DFT results

Formula	System	Method	E_ads(H) on an anion [eV]
denningite-type MnTe2O5	(1 1 0) slab	r2SCAN+U	-0.04